the coincidence interface of NiAl(110) with bcc Ta(110) (2:3 coincidence cell, rotation angle 0°, Ta strained by 0.1% and 0.1%) was studied in r2SCAN meta-GGA (remark: an idealized interface), where its minimum Al-Ta separation across the interface equals 2.77 angstrom and its minimum Ni-Ta separation across the interface equals 2.67 angstrom.